We ran DFT (r2SCAN) on TbAuO2 [R-3m] (remark: 4f moments left out) and found that its net magnetic moment μ is 0.00 μB per atom.

When K2O3(ClO4) [Pmn21] is calculated with DFT-PBEsol (remark: the magnetic order is undecided), the net magnetic moment μ is 0.00 μB per atom.

When B2SeS [P2/m] is calculated with r2SCAN+rVV10, the net magnetic moment μ is 0.00 μB per atom.

When Tl2PbF6 [P-3m1] is calculated with r2SCAN+rVV10, the net magnetic moment μ is 0.00 μB per atom.

When CuNi2TeO6 [C2/m] is calculated with DFT (r2SCAN), the net magnetic moment μ is 0.00 μB per atom.

When RbCuHgF6 [F-43m] is calculated with DFT (r2SCAN), the net magnetic moment μ is 0.00 μB per atom.

When Ag4CoO4 [P42/nmc] is calculated with DFT (r2SCAN) (remark: the magnetic order is undecided), the net magnetic moment μ is 0.54 μB per atom.

When EuGe [P4/mmm] is calculated with DFT-PBE, the net magnetic moment μ is 0.00 μB per atom.

When KSc2PS2 [R-3m] is calculated with r2SCAN+rVV10, the net magnetic moment μ is 0.00 μB per atom.

We ran r2SCAN+U+rVV10 on CaMn2O4 [C2221] and found that its net magnetic moment μ is 0.00 μB per atom.

We ran r2SCAN+rVV10 on LaCuOS [P4/nmm] and found that its net magnetic moment μ is 0.00 μB per atom.

We ran r2SCAN+U on PbMn19O20 [P1] and found that its net magnetic moment μ is 0.12 μB per atom.